DFT results

| crystal | system | functional | remark | result |
|---|---|---|---|---|
| the reaction H2O* → OH* + H* on Mo(110) precovered with 12.5 CO per nm² | 1.12 nm² cell | harmonic transition-state theory on RPBE//rev-vdW-DF2 | any barrier to entering the layer is left out | log10 of the reactive uptake coefficient at 300 °C, excluding site blocking by the layer -15.1 |
| reaction (CH3)2NNH2* → N(CH3)2* + NH2* on Rh(111) precovered with 2.5 Me-amd per nm² | 1.57 nm² cell, Me-amd: N,N'-dimethylacetamidinate | harmonic transition-state theory on RPBE//rev-vdW-DF2 | any barrier to entering the layer is left out; may be too fast, as any rise to the separated fragments isn't counted | log10 of the reactive uptake coefficient at 300 °C, excluding site blocking by the layer -18.2 |
| the reaction Ru(Me-amd)2(CO)2* → Ru(Me-amd)(CO)2* + Me-amd* on Ru(0001) precovered with 5.0 CH3 per nm² | 1.59 nm² cell, Me-amd: N,N'-dimethylacetamidinate | harmonic transition-state theory on optB88-vdW//rev-vdW-DF2 | the same calculation in rev-vdW-DF2 missed its lab check on clean surfaces' barriers; any barrier to entering the layer is left out; DFT didn't follow the whole path; may be too fast, as any rise to the separated fragments isn't counted | log10 of the reactive uptake coefficient at 300 °C, excluding site blocking by the layer 0.0 |
| reaction Ti(N(CH3)2)4* → Ti(CH3NCH2)(N(CH3)2)3* + H* on Si-terminated C54-TiSi2(111) precovered with 7.7 CH3 per nm² | periodic surface cell of 1.82 square nanometres | harmonic transition-state theory on RPBE//rev-vdW-DF2 | the surface itself rearranges; may be too fast, as any rise to the separated fragments isn't counted | log10 of the reactive uptake coefficient at 300 °C, excluding site blocking by the layer -28.7 |
| surface reaction CH$_3$CH(CH$_3$)OH_ads → CH$_3$C(CH$_3$)OH_ads + H_ads on Ir(111) with 7.8 × 10¹⁴ cm⁻² of preadsorbed Cl | periodic surface cell of 1.03 square nanometres | harmonic transition-state theory on r²SCAN+rVV10//rev-vdW-DF2 | the same calculation in rev-vdW-DF2 missed its lab check on clean surfaces' barriers; the barrier may be too high, as the path starts above the reactants' lowest state; the search may have missed a lower arrangement of the layer; the barrier may be too low, as DFT didn't follow the whole path; any barrier to entering the layer is left out; may be too fast, as any rise to the separated fragments isn't counted | log10 of the reactive uptake coefficient at 300 °C, excluding site blocking by the layer -4.6 |
| RhF$_6$* → RhF$_5$* + F* on the Si-terminated MnP-type RhSi(011) surface (b < a < c setting) with 12.6 Si nm⁻² preadsorbed | periodic surface cell of 1.58 square nanometres | harmonic transition-state theory on r²SCAN+rVV10//rev-vdW-DF2 | the same calculation in rev-vdW-DF2 missed its lab check on clean surfaces' barriers; the surface itself rearranges; the layer rearranges into a higher form than its reference, and a lower one may exist; the search may have missed a lower arrangement of the layer; no saddle was found on the path; may be too fast, as any rise to the separated fragments isn't counted; further bonds break past the saddle | log10 of the reactive uptake coefficient per gas-surface collision at T = 300 °C 0.0 |
| the reaction NbF5* → NbF4* + F* on Si-terminated NbSi2(10-12) precovered with 5.2 I per nm² | 1.53 nm² cell | harmonic transition-state theory on RPBE//rev-vdW-DF2 | any barrier to entering the layer is left out; the saddle is mainly another motion than the bond's breaking; may be too fast, as any rise to the separated fragments isn't counted | log10 of the reactive uptake coefficient at 300 °C, excluding site blocking by the layer -7.2 |
| the reaction Si2H6* → 2 SiH3* on Ni/Si-terminated NiSi(111) precovered with 8.6 CO per nm² | 1.16 nm² cell | harmonic transition-state theory on rev-vdW-DF2 | this method missed its lab check on clean surfaces' barriers; the saddle has no imaginary mode on a rigid slab; the surface itself rearranges; the layer rearranges into a higher form than its reference, and a lower one may exist; DFT didn't follow the whole path | log10 of the reactive uptake coefficient at 300 °C, excluding site blocking by the layer -20.0 |
| reaction NiCp(NO)* → Ni(cyclo[CCHCHCHCH])(NO)* + H* on Al-terminated NiAl(100) | - | harmonic transition-state theory on rev-vdW-DF2 | this method missed its lab check on barriers; it probably has a faster way to split | log10 of the reactive uptake coefficient per gas-surface collision at T = 300 °C 0.0 |
| Co(CO)$_3$(NO)* → Co(CO)$_3$* + NO* over CoAl(110) terminated by Al and Co, CH$_3$CH(CH$_2$)CH$_3$ precoverage 2.2 nm⁻² | periodic surface cell of 0.91 square nanometres | harmonic transition-state theory on RPBE//rev-vdW-DF2 | the layer rearranges into a higher form than its reference, and a lower one may exist; the barrier may be far too high, as the top wasn't joined to the reactant; no saddle, as the path falls straight to the products; may be too fast, as any rise to the separated fragments isn't counted | log10 of the reactive uptake coefficient at 300 °C, excluding site blocking by the layer -6.2 |